- indium(III) phosphide, In-site Ni, defect charge -1, spin magnetic moment 2 μ_B: DFT-PBEsol (remark: its small supercell probably lowers the symmetry; from a small supercell, whose images affect the defect strongly; sensitive to a small gap between the defect's levels) stretching force constant between Ni and P (the 4 nearest P) 4.6 eV/Å²